Calculated properties

r2SCAN gives AlGa4Ir4B (C2/m, #12) an average nearest-neighbor distance at the 9-coordinate Ga site of 2.739 Å. MS2 predicts that IrHf (P4/mmm, #123) has an atomic volume of 16.9 Å3/atom.